compound; symmetry; system; lab value; theory; remark; result
Rh4Hf3Te4; P-43m, No. 215; point defect He_{i}; -; r²SCAN; in a cell of 22 atoms; "binding energy of one added He atom -0.42 eV; volume that one added He atom takes up 2.2 Å³"
PdGaTe4; P2/m, No. 10; -; -; r2SCAN+rVV10; -; "density 7.49 g/cm³; energy above competing phases 69 meV/atom; cohesive energy 3.18 eV/atom; states at Fermi level 0.34 per eV per atom"
Ta12Sn6N5; C2/m, No. 12; non-spin-polarized; -; r²SCAN; -; calculated band gap 0.00 eV
V4O9; C2/m, No. 12; -; V4O9 (orthorhombic, Pnma): density = 3.77 g/cm³ (X-ray density); r2SCAN+U; -; "density 3.14 g/cm³; energy above competing phases 7 meV/atom"
Ni6Sn5; C2/c, No. 15; -; -; r²SCAN; -; magnetic moment 0.00 μB/atom
Sc2Ga4O9; P63cm, No. 185; -; -; r²SCAN; -; "density 5.28 g/cm³; cohesive energy 5.59 eV/atom"
FeIrTa2O8; Imm2; -; -; r2SCAN+U; -; magnetic moment 0.00 μB/atom
GdAg8Hg16Ga7S32; P-42m, No. 111; -; -; r²SCAN; the magnetic order is undecided; magnetic moment 0.11 μB/atom
Sc10Ru2Sn5; Cm; -; -; r²SCAN; -; formation energy -0.65 eV/atom
Ti2RuIr2Ge2; R3m; -; -; DD-RSH-CAM with spin-orbit coupling; -; calculated band gap 0.92 eV
Ti3Re2In2; I4/mmm; -; -; r²SCAN; -; "density 9.91 g/cm³; energy above competing phases 101 meV/atom; cohesive energy 5.14 eV/atom; states at Fermi level 0.67 per eV per atom"
LiGdAg2Ir2(SO4)6; Cc; (110) surface; -; r²SCAN; may be polar; surface energy 0.70 J/m2
Zr2CdB3; P-3m1, No. 164; -; -; r²SCAN; -; volume 13.2 Å³/atom
Mo4SiB4(001) slab; P-4m2, No. 115; -; -; RPBE; -; adsorption energy of O by RPBE -0.05 eV
InSiAsO6; P-31c, No. 163; -; -; r²SCAN; -; "shear modulus 113 GPa; Young's modulus 288 GPa"
Sr7Sc16CrSe32; P-1, No. 2; -; -; HSEsol; -; volume 25.9 Å³/atom